Calculated properties

Ba-Au-Bi compound Ba<sub>3</sub>Au<sub>2</sub>Bi<sub>4</sub> in C2/m / r2SCAN+rVV10 / orbital-resolved DOS at E<sub>F</sub> for Ba 5d (eV⁻¹ per Ba atom) 0.30 / orbital-resolved DOS at E<sub>F</sub> for Au 5d (eV⁻¹ per Au atom) 0.054 / orbital-resolved DOS at E<sub>F</sub> for Bi 6s (eV⁻¹ per Bi atom) 0.050 / orbital-resolved DOS at E<sub>F</sub> for Bi 6p (eV⁻¹ per Bi atom) 0.38
BaSrPd2 in Pmc21 / r²SCAN / orbital-resolved DOS at E<sub>F</sub> for Ba 5d (eV⁻¹ per Ba atom) 0.18 / orbital-resolved DOS at E<sub>F</sub> for Sr 4d (eV⁻¹ per Sr atom) 0.12 / orbital-resolved DOS at E<sub>F</sub> for Pd 4d (eV⁻¹ per Pd atom) 0.065
Y-Mg-Ga compound Y<sub>3</sub>Mg<sub>2</sub>Ga in P-3m1 / r²SCAN / orbital-resolved DOS at E<sub>F</sub> for Y 4d (eV⁻¹ per Y atom) 1.25 / orbital-resolved DOS at E<sub>F</sub> for Ga 4s (eV⁻¹ per Ga atom) 0.020 / orbital-resolved DOS at E<sub>F</sub> for Ga 4p (eV⁻¹ per Ga atom) 0.31
La2IrPd3Sn4 in P-4m2 / r²SCAN / orbital-resolved DOS at E<sub>F</sub> for La 5d (eV⁻¹ per La atom) 0.79 / orbital-resolved DOS at E<sub>F</sub> for La 4f (eV⁻¹ per La atom) 0.091 / orbital-resolved DOS at E<sub>F</sub> for Ir 5d (eV⁻¹ per Ir atom) 0.80 / orbital-resolved DOS at E<sub>F</sub> for Pd 4d (eV⁻¹ per Pd atom) 0.24 / orbital-resolved DOS at E<sub>F</sub> for Sn 5s (eV⁻¹ per Sn atom) 0.045 / orbital-resolved DOS at E<sub>F</sub> for Sn 5p (eV⁻¹ per Sn atom) 0.39
Mg-Zr-Pd compound Mg<sub>2</sub>ZrPd<sub>2</sub> in Cmmm / r²SCAN / orbital-resolved DOS at E<sub>F</sub> for Zr 4d (eV⁻¹ per Zr atom) 1.66 / orbital-resolved DOS at E<sub>F</sub> for Pd 4d (eV⁻¹ per Pd atom) 0.27
Pt-Ag compound Pt<sub>7</sub>Ag<sub>4</sub> in Cm / r²SCAN / orbital-resolved DOS at E<sub>F</sub> for Pt 5d (eV⁻¹ per Pt atom) 1.16 / orbital-resolved DOS at E<sub>F</sub> for Ag 4d (eV⁻¹ per Ag atom) 0.11
Ba2Bi3Sb2 in C2/m / r2SCAN+rVV10 / orbital-resolved DOS at E<sub>F</sub> for Ba 5d (eV⁻¹ per Ba atom) 0.24 / orbital-resolved DOS at E<sub>F</sub> for Bi 6s (eV⁻¹ per Bi atom) 0.030 / orbital-resolved DOS at E<sub>F</sub> for Bi 6p (eV⁻¹ per Bi atom) 0.44 / orbital-resolved DOS at E<sub>F</sub> for Sb 5s (eV⁻¹ per Sb atom) 0.032 / orbital-resolved DOS at E<sub>F</sub> for Sb 5p (eV⁻¹ per Sb atom) 0.37
Sc-Hf-Pd compound ScHfPd<sub>3</sub> in C2/m / r²SCAN / orbital-resolved DOS at E<sub>F</sub> for Sc 3d (eV⁻¹ per Sc atom) 0.43 / orbital-resolved DOS at E<sub>F</sub> for Hf 5d (eV⁻¹ per Hf atom) 0.75 / orbital-resolved DOS at E<sub>F</sub> for Pd 4d (eV⁻¹ per Pd atom) 0.13
Y-Sc-Zn compound Y<sub>4</sub>ScZn<sub>5</sub> in P4/mmm / r²SCAN / orbital-resolved DOS at E<sub>F</sub> for Y 4d (eV⁻¹ per Y atom) 1.43 / orbital-resolved DOS at E<sub>F</sub> for Sc 3d (eV⁻¹ per Sc atom) 1.34 / orbital-resolved DOS at E<sub>F</sub> for Zn 3d (eV⁻¹ per Zn atom) 0.023
Sr-Ni-Rh-Sn compound SrNiRhSn<sub>2</sub> in P4/nmm / r²SCAN / orbital-resolved DOS at E<sub>F</sub> for Sr 4d (eV⁻¹ per Sr atom) 0.37 / orbital-resolved DOS at E<sub>F</sub> for Ni 3d (eV⁻¹ per Ni atom) 0.50 / orbital-resolved DOS at E<sub>F</sub> for Rh 4d (eV⁻¹ per Rh atom) 0.30 / orbital-resolved DOS at E<sub>F</sub> for Sn 5s (eV⁻¹ per Sn atom) 0.037 / orbital-resolved DOS at E<sub>F</sub> for Sn 5p (eV⁻¹ per Sn atom) 0.38
Mg3TiRh4 in R-3m / r²SCAN / orbital-resolved DOS at E<sub>F</sub> for Ti 3d (eV⁻¹ per Ti atom) 0.44 / orbital-resolved DOS at E<sub>F</sub> for Rh 4d (eV⁻¹ per Rh atom) 0.42
ordered Cu<sub>4</sub>Se<sub>1.5</sub>S<sub>1.5</sub> in R-3m / r²SCAN / orbital-resolved DOS at E<sub>F</sub> for Cu 3d (eV⁻¹ per Cu atom) 0.20 / orbital-resolved DOS at E<sub>F</sub> for Se 4p (eV⁻¹ per Se atom) 0.40 / orbital-resolved DOS at E<sub>F</sub> for S 3p (eV⁻¹ per S atom) 0.20
Sc3TiCu4 in P4/mmm / r²SCAN / orbital-resolved DOS at E<sub>F</sub> for Sc 3d (eV⁻¹ per Sc atom) 0.70 / orbital-resolved DOS at E<sub>F</sub> for Ti 3d (eV⁻¹ per Ti atom) 1.04 / orbital-resolved DOS at E<sub>F</sub> for Cu 3d (eV⁻¹ per Cu atom) 0.096
Pd-Zn compound PdZn<sub>3</sub> in I4/mmm / r²SCAN / orbital-resolved DOS at E<sub>F</sub> for Pd 4d (eV⁻¹ per Pd atom) 0.12 / orbital-resolved DOS at E<sub>F</sub> for Zn 3d (eV⁻¹ per Zn atom) 0.005
Sc-Rh-Sn compound Sc<sub>6</sub>Rh<sub>5</sub>Sn in Immm / r²SCAN / orbital-resolved DOS at E<sub>F</sub> for Sc 3d (eV⁻¹ per Sc atom) 0.26 / orbital-resolved DOS at E<sub>F</sub> for Rh 4d (eV⁻¹ per Rh atom) 0.40 / orbital-resolved DOS at E<sub>F</sub> for Sn 5s (eV⁻¹ per Sn atom) 0.074 / orbital-resolved DOS at E<sub>F</sub> for Sn 5p (eV⁻¹ per Sn atom) 0.32
AuSc3N2 in P63/mmc / r²SCAN / orbital-resolved DOS at E<sub>F</sub> for Au 5d (eV⁻¹ per Au atom) 0.064 / orbital-resolved DOS at E<sub>F</sub> for Sc 3d (eV⁻¹ per Sc atom) 0.57 / orbital-resolved DOS at E<sub>F</sub> for N 2p (eV⁻¹ per N atom) 0.052
In-Sn-Bi compound In<sub>5</sub>SnBi in P4/mmm / r²SCAN / orbital-resolved DOS at E<sub>F</sub> for In 5s (eV⁻¹ per In atom) 0.14 / orbital-resolved DOS at E<sub>F</sub> for In 5p (eV⁻¹ per In atom) 0.26 / orbital-resolved DOS at E<sub>F</sub> for Sn 5s (eV⁻¹ per Sn atom) 0.064 / orbital-resolved DOS at E<sub>F</sub> for Sn 5p (eV⁻¹ per Sn atom) 0.52 / orbital-resolved DOS at E<sub>F</sub> for Bi 6s (eV⁻¹ per Bi atom) 0.039 / orbital-resolved DOS at E<sub>F</sub> for Bi 6p (eV⁻¹ per Bi atom) 0.55
Li-Sc-Pd compound Li<sub>5</sub>ScPd<sub>6</sub> in Cmmm / r²SCAN / orbital-resolved DOS at E<sub>F</sub> for Sc 3d (eV⁻¹ per Sc atom) 0.32 / orbital-resolved DOS at E<sub>F</sub> for Pd 4d (eV⁻¹ per Pd atom) 0.091
silver bismuth telluride AgBiTe<sub>2</sub> in R-3m / r2SCAN+rVV10 / orbital-resolved DOS at E<sub>F</sub> for Ag 4d (eV⁻¹ per Ag atom) 0.012 / orbital-resolved DOS at E<sub>F</sub> for Bi 6s (eV⁻¹ per Bi atom) 0.008 / orbital-resolved DOS at E<sub>F</sub> for Bi 6p (eV⁻¹ per Bi atom) 0.023 / orbital-resolved DOS at E<sub>F</sub> for Te 5s (eV⁻¹ per Te atom) 0.001 / orbital-resolved DOS at E<sub>F</sub> for Te 5p (eV⁻¹ per Te atom) 0.041
Sr2MnNi3Ge4 in P-4m2 / r²SCAN / orbital-resolved DOS at E<sub>F</sub> for Sr 4d (eV⁻¹ per Sr atom) 0.34 / orbital-resolved DOS at E<sub>F</sub> for Mn 3d (eV⁻¹ per Mn atom) 0.49 / orbital-resolved DOS at E<sub>F</sub> for Ni 3d (eV⁻¹ per Ni atom) 0.58 / orbital-resolved DOS at E<sub>F</sub> for Ge 4s (eV⁻¹ per Ge atom) 0.032 / orbital-resolved DOS at E<sub>F</sub> for Ge 4p (eV⁻¹ per Ge atom) 0.40
Lu-Au compound Lu<sub>2</sub>Au in Pnma / r²SCAN / orbital-resolved DOS at E<sub>F</sub> for Lu 5d (eV⁻¹ per Lu atom) 0.61 / orbital-resolved DOS at E<sub>F</sub> for Lu 4f (eV⁻¹ per Lu atom) 0.002 / orbital-resolved DOS at E<sub>F</sub> for Au 5d (eV⁻¹ per Au atom) 0.051
InIrO4 in P2/c / r²SCAN / orbital-resolved DOS at E<sub>F</sub> for In 5s (eV⁻¹ per In atom) 0.016 / orbital-resolved DOS at E<sub>F</sub> for In 5p (eV⁻¹ per In atom) 0.020 / orbital-resolved DOS at E<sub>F</sub> for Ir 5d (eV⁻¹ per Ir atom) 1.10 / orbital-resolved DOS at E<sub>F</sub> for O 2p (eV⁻¹ per O atom) 0.26
Ca-Pd-Sn compound Ca<sub>2</sub>PdSn in Amm2 / r²SCAN / orbital-resolved DOS at E<sub>F</sub> for Ca 3d (eV⁻¹ per Ca atom) 0.38 / orbital-resolved DOS at E<sub>F</sub> for Pd 4d (eV⁻¹ per Pd atom) 0.17 / orbital-resolved DOS at E<sub>F</sub> for Sn 5s (eV⁻¹ per Sn atom) 0.030 / orbital-resolved DOS at E<sub>F</sub> for Sn 5p (eV⁻¹ per Sn atom) 0.62
BaSrPtAu in P3m1 / r²SCAN / orbital-resolved DOS at E<sub>F</sub> for Ba 5d (eV⁻¹ per Ba atom) 0.53 / orbital-resolved DOS at E<sub>F</sub> for Sr 4d (eV⁻¹ per Sr atom) 0.31 / orbital-resolved DOS at E<sub>F</sub> for Pt 5d (eV⁻¹ per Pt atom) 0.12 / orbital-resolved DOS at E<sub>F</sub> for Au 5d (eV⁻¹ per Au atom) 0.045
chromium cobalt phosphide CrCo<sub>3</sub>P<sub>4</sub> in Pm / r²SCAN / orbital-resolved DOS at E<sub>F</sub> for Cr 3d (eV⁻¹ per Cr atom) 0.73 / orbital-resolved DOS at E<sub>F</sub> for Co 3d (eV⁻¹ per Co atom) 0.34 / orbital-resolved DOS at E<sub>F</sub> for P 3p (eV⁻¹ per P atom) 0.084
MgAg2Zn9 in R-3m / r²SCAN / orbital-resolved DOS at E<sub>F</sub> for Ag 4d (eV⁻¹ per Ag atom) 0.029 / orbital-resolved DOS at E<sub>F</sub> for Zn 3d (eV⁻¹ per Zn atom) 0.004
MnCu4Sn in F-43m / r²SCAN / orbital-resolved DOS at E<sub>F</sub> for Mn 3d (eV⁻¹ per Mn atom) 0.12 / orbital-resolved DOS at E<sub>F</sub> for Cu 3d (eV⁻¹ per Cu atom) 0.046 / orbital-resolved DOS at E<sub>F</sub> for Sn 5s (eV⁻¹ per Sn atom) 0.012 / orbital-resolved DOS at E<sub>F</sub> for Sn 5p (eV⁻¹ per Sn atom) 0.23
LaAu4Sn12 in Im-3 / r²SCAN / orbital-resolved DOS at E<sub>F</sub> for La 5d (eV⁻¹ per La atom) 0.27 / orbital-resolved DOS at E<sub>F</sub> for La 4f (eV⁻¹ per La atom) 0.20 / orbital-resolved DOS at E<sub>F</sub> for Au 5d (eV⁻¹ per Au atom) 0.026 / orbital-resolved DOS at E<sub>F</sub> for Sn 5s (eV⁻¹ per Sn atom) 0.029 / orbital-resolved DOS at E<sub>F</sub> for Sn 5p (eV⁻¹ per Sn atom) 0.33
barium oxide Ba<sub>3</sub>O in Cmme / r2SCAN+rVV10 / orbital-resolved DOS at E<sub>F</sub> for Ba 5d (eV⁻¹ per Ba atom) 0.79 / orbital-resolved DOS at E<sub>F</sub> for O 2p (eV⁻¹ per O atom) 0.039
fcc Y in Fm-3m / r²SCAN / orbital-resolved DOS at E<sub>F</sub> for Y 4d (eV⁻¹ per Y atom) 1.45
Ca-Ga-Sn compound Ca<sub>2</sub>GaSn in Amm2 / r²SCAN / orbital-resolved DOS at E<sub>F</sub> for Ca 3d (eV⁻¹ per Ca atom) 0.23 / orbital-resolved DOS at E<sub>F</sub> for Ga 4s (eV⁻¹ per Ga atom) 0.013 / orbital-resolved DOS at E<sub>F</sub> for Ga 4p (eV⁻¹ per Ga atom) 0.39 / orbital-resolved DOS at E<sub>F</sub> for Sn 5s (eV⁻¹ per Sn atom) 0.003 / orbital-resolved DOS at E<sub>F</sub> for Sn 5p (eV⁻¹ per Sn atom) 0.18
Ag-Zn-Ga compound Ag<sub>4</sub>Zn<sub>4</sub>Ga in I4/mmm / r²SCAN / orbital-resolved DOS at E<sub>F</sub> for Ag 4d (eV⁻¹ per Ag atom) 0.040 / orbital-resolved DOS at E<sub>F</sub> for Zn 3d (eV⁻¹ per Zn atom) 0.005 / orbital-resolved DOS at E<sub>F</sub> for Ga 4s (eV⁻¹ per Ga atom) 0.15 / orbital-resolved DOS at E<sub>F</sub> for Ga 4p (eV⁻¹ per Ga atom) 0.36